Compound & Case & Method & Remark & Lower bound on log₁₀(r_TiN(100)/r_SiO$_{2}$) at 150 °C & Lower bound on log₁₀(r_TiN(100)/r_SiO$_{2}$) at 250 °C & Lower bound on log₁₀(r_TiN(100)/r_SiO$_{2}$) at 350 °C & Upper bound on log10(r_TiN(100)/r_SiO$_{2}$) at 150 °C & Upper bound on log10(r_TiN(100)/r_SiO$_{2}$) at 250 °C & Upper bound on log10(r_TiN(100)/r_SiO$_{2}$) at 350 °C \\
\hline
clean TiN(100) vs. a-SiO$_{2}$ with 4.1 OH/nm² & initial uptake of tricarbonyl(1,3-cyclohexadiene)ruthenium with no inhibitor, gas-phase precursor at a pressure of 10 Pa & transition-state theory on rev-vdW-DF2//r2SCAN+rVV10 (no better than guessing on published processes) & this method missed its lab check on sticking probabilities; first steps on ideal surfaces, not a film's selectivity; one patch of a glass that a learned potential made; the limits are for a further step that takes 1 s or no time; the slab has a lower form; this approach missed its lab check on selectivity; uptake on SiO2 may be too low; uptake on TiN(100) may be too high & -1.4 & -1.1 & -1.0 & 12.9 & 12.1 & 9.7 \\